Computed values

[DFT-LDA] bilayer of H-MoSeTe (Te-Mo-Se from the bottom) on H-MoSeTe (Se-Mo-Te from the bottom) sliding from AbA BcB to AbA CaC stacking, stacking listed bottom to top, anions in uppercase (remark: not checked against measurements): shear-type domain boundary energy (Frenkel-Kontorova) = 0.967 eV/nm, Frenkel-Kontorova tensile soliton energy = 1.532 eV/nm, tensile domain wall width (Frenkel-Kontorova model) = 5.66 nm
[optB86b-vdW] a bilayer of WSSe (Se-W-S from the bottom) on WSSe (S-W-Se from the bottom) sliding from AbA BcB to AbA CaC stacking, under a vertical pressure of 2 GPa, sites lettered from the bottom, anions in capitals (remark: not checked against measurements; sensitive to the choice of valence shells): shear-type domain boundary energy (Frenkel-Kontorova) = 1.237 eV/nm, Frenkel-Kontorova tensile soliton energy = 1.948 eV/nm, tensile domain wall width (Frenkel-Kontorova model) = 5.14 nm
[rev-vdW-DF2] a parallel bilayer of GaS sliding from AbbA BccB to AbbA CaaC stacking, at +2% biaxial strain, sites lettered from the bottom, anions in capitals (remark: not checked against measurements): shear-type domain boundary energy (Frenkel-Kontorova) = 0.693 eV/nm, Frenkel-Kontorova tensile soliton energy = 1.092 eV/nm, tensile domain wall width (Frenkel-Kontorova model) = 6.35 nm
[DFT-LDA] bilayer α-In2Se3-type In2S3 with both fourfold sides at the interface, sliding from AcBbA BcCaB to AcBbA CaAbC stacking, in-plane lattice strained +4% along both axes, site letters run upward, cations lowercase and anions uppercase (remark: not checked against measurements): shear-type domain boundary energy (Frenkel-Kontorova) = 0.806 eV/nm, Frenkel-Kontorova tensile soliton energy = 1.426 eV/nm, tensile domain wall width (Frenkel-Kontorova model) = 4.80 nm
[rev-vdW-DF2] AbbA BccB → AbbA CaaC sliding transition in GaSe-type Ga2SSe bilayers with Se faces at the interface (S-Ga-Ga-Se below, Se-Ga-Ga-S above), stacking listed bottom to top, anions in uppercase (remark: not checked against measurements; sensitive to the choice of valence shells): shear-type domain boundary energy (Frenkel-Kontorova) = 0.644 eV/nm, Frenkel-Kontorova tensile soliton energy = 1.035 eV/nm, tensile domain wall width (Frenkel-Kontorova model) = 7.16 nm
[rev-vdW-DF2] bilayer of H-WSTe (Te-W-S from the bottom) on H-WSTe (S-W-Te from the bottom) sliding from AbA BcB to AbA CaC stacking, stacking listed bottom to top, anions in uppercase (remark: not checked against measurements; sensitive to the choice of valence shells): shear-type domain boundary energy (Frenkel-Kontorova) = 0.891 eV/nm, Frenkel-Kontorova tensile soliton energy = 1.383 eV/nm, tensile domain wall width (Frenkel-Kontorova model) = 6.75 nm